At the LDA level, trigonal K2BaO2 in P-3m1 (remark: doubtful: it includes the strain energy of another functional's geometry) shows an energy of formation of -1.84 eV/atom.
At the LAK level, Nb2MoAu2 in I4/mmm shows an energy of formation of -0.14 eV/atom.
At the PBEsol level, Cr2WNi9 in P-3m1 shows an energy of formation of -0.01 eV/atom.
At the MS-PBEl level, hexagonal Sr2Ag3AuAl6 in P-6m2 shows an energy of formation of -0.39 eV/atom.